DFT results

Compound & Space group & Case & Method & Result \\
\hline
Ga2Te5 & I4/m & missing tellurium atom, 2a (0, 0, 0), allowed μi giving the lowest defect ΔHf & r2SCAN+rVV10 with HSE06 band edges & defect formation energy ΔHD,q (q = -2, EF = EV) 2.53 eV \\
Cu2HfIn & Fm-3m & (111) surface, ending in half a plane of In over Cu & r2SCAN & work function 4.67 eV \\